| Crystal | Space group | System | Functional | Remark | Result |
|---|---|---|---|---|---|
| AgAu5Cu | Imm2 | - | HISS | - | density of states within about 0.2 eV of the Fermi level 0.206 states/eV per atom |
| Au4 Pb1 | I4/mmm, #139 | - | HSE | - | density of states within about 0.2 eV of the Fermi level 0.276 states/eV per atom |
| HfAlGe | Cmcm | -1.5% biaxial strain in the (001) plane | r²SCAN | - | density of states within about 0.2 eV of the Fermi level 0.413 states/eV per atom; energy relative to the unstrained cell 4.139 meV/atom; mean in-plane stress, positive in tension -2.337 GPa |
| Co4 Si5 V1 | P3m1, #156 | - | HSE | - | density of states within about 0.2 eV of the Fermi level 0.297 states/eV per atom |
| Co2 Si2 V1 | I4/mmm, #139 | - | r²SCAN | doubtful: a missing or small moment may come from starting with too little spin, or none | density of states within about 0.2 eV of the Fermi level 0.581 states/eV per atom; shear modulus (Hill average) 87.04 GPa; Young's modulus (Hill average) 228.7 GPa; elastic constant C11 299.2 GPa; elastic constant C12 149.6 GPa; elastic constant C13 142.3 GPa |
| Mo2GaC MAX phase | P63/mmc, #194 | -2.4% uniaxial strain parallel to [0001] | LDA (VWN) | - | density of states within about 0.2 eV of the Fermi level 0.571 states/eV per atom |
| CaLaPd2As2 | P-3m1 | - | HSE | - | density of states within about 0.2 eV of the Fermi level 0.197 states/eV per atom |
| La2Rh3Cd | R-3m | on the lattice of La2Rh3Zn | GGA-PBEsol | - | density of states within about 0.2 eV of the Fermi level 0.532 states/eV per atom; shear modulus (Hill average) 50.25 GPa; Young's modulus (Hill average) 136.5 GPa; elastic constant C11 220.1 GPa; elastic constant C12 90.39 GPa; elastic constant C13 145.5 GPa |
| Ta2 Te3 | C2/m, #12 | biaxially strained by +0.5% in the (001) plane | r²SCAN+D3(BJ) | - | density of states within about 0.2 eV of the Fermi level 0.322 states/eV per atom; energy relative to the unstrained cell 0.400 meV/atom; mean in-plane stress, positive in tension 0.556 GPa |
| Ga1 Pd3 | P63/mmc, #194 | - | HISS | - | density of states within about 0.2 eV of the Fermi level 0.245 states/eV per atom |
| UPt2Sn | P63/mmc | - | r²SCAN | - | density of states within about 0.2 eV of the Fermi level 1.161 states/eV per atom; spin polarisation near the Fermi level 38.64 %; largest spin moment on one atom 1.897 μB |
| Al2 Lu1 Ni1 | Cmcm, #63 | - | HLE17 | - | density of states within about 0.2 eV of the Fermi level 0.409 states/eV per atom |